{"compound": "surface reaction H2O* → OH* + H* on the (111) face of iridium at an initial methylcyclopentadienyl (MeCp) coverage of 1.9 nm⁻²", "system": "slab area 1.61 × 10⁻¹⁴ cm² per cell", "method": "r²SCAN+rVV10//rev-vdW-DF2", "remark": "the same calculation in rev-vdW-DF2 missed its lab check on clean surfaces' barriers; it binds differently on the clean surface; the clean surface's cell may differ in width", "E_TS(covered) − E_TS(clean), both relative to the gas phase [eV]": 0.01}
{"compound": "bare TiN(100) slab", "system": "one impact of a neutral 35 eV Ar atom, impacting along the normal, in-plane distances 1.08 Å from the uppermost N and 1.12 Å from Ti 0.2 Å below the top, at 0 K", "method": "r²SCAN molecular dynamics", "remark": "not checked against measurements; one trajectory, not a mean", "final translational energy E_f of scattered Ar [eV]": 4.23, "retained energy fraction of reflected Ar [%]": 12.1, "polar emission angle of reflected argon, measured from the target normal [degrees]": 3, "angle through which the reflected Ar projectile is deflected from its original direction [degrees]": 177}
{"compound": "amorphous Ga-Zn oxide (Ga:Zn = 2:1)", "system": "Ga atom (bonded to 5 O at 1.87 to 2.14 Å), defect-free, quenched sample 5", "method": "r²SCAN with semicore states", "remark": "such values missed their lab check; a learned potential made the glass", "⁷¹Ga quadrupole coupling C_Q (eQV_zz/h) [MHz]": 14.3}
{"compound": "Y,Nb-codoped polar orthorhombic HfO2 (Pca2₁) with 6.25% Y and 6.25% Nb on the cation sites", "system": "biaxially strained (0%) (001) film, single Hf28Y2Nb2O64 SQS, coherent polarization reversal by exchange of the polar and nonpolar spacer layers", "method": "HSE06 on r²SCAN+rVV10 geometries", "remark": "not checked against measurements", "barrier height for polarization switching [meV per formula unit]": 60.9}
{"compound": "Si4O5N2 glass", "system": "reaction Si-N + H2 → Si-H + H-N of one molecule with one Si-N bond, one site selected as typical, initial bond length 1.71 Å, attacked Si linked to 1 O and 3 N, leaving-group N to 3 Si at 113° and 119° to the bond being broken", "method": "r²SCAN+rVV10", "remark": "not checked against measurements; a learned potential made the glass", "insertion energy of the intact molecule from the gas phase to a site beside the bond in the empty glass [eV]": -0.07}
{"compound": "ZnTe", "space_group": "F-43m", "system": "Ge on Zn's site, net spin 1 μB at charge +1 and 0 μB at charge 0", "method": "r²SCAN + one-dimensional multiphonon theory with HSE06 coupling", "remark": "other routes probably dominate; depends on where the coupling is taken; such values missed their lab check badly, and real capture can be far faster", "direct multiphonon hole capture cross-section at 300 K, charge state 0 [cm²]": 1.4e-19}
{"compound": "calcium-doped wurtzite Zn0.67Mg0.33O (16.7% of cation sites)", "system": "zero stress, single Zn24Mg16Ca8O48 SQS, monodomain state", "method": "DFT (LDA)", "remark": "not checked against measurements", "piezoelectric coefficient e33 [C m⁻²]": 1.86, "piezoelectric coefficient e31 [C m⁻²]": -0.65, "piezoelectric coefficient e15 [C m⁻²]": -0.44, "effective thin-film piezoelectric coefficient e31,f [C m⁻²]": -2.10}
{"compound": "TiAl3", "space_group": "I4/mmm", "system": "Os_Al, lowest-energy inequivalent site", "method": "optB86b-vdW on r²SCAN geometries", "remark": "not checked against measurements", "solution energy of Os relative to bulk Os and bulk Al [eV]": 0.54}